First-principles data

Within r2SCAN, V at the Σ11 (113)[1-10] symmetric tilt grain boundary in fcc Rh (substituting for Rh 1.3 Å from the boundary plane, one solute atom per 0.84 nm²) (remark: this method missed its lab check) is found to have a segregation energy from a substitutional site in bulk Rh (negative if bound) of -0.04 eV.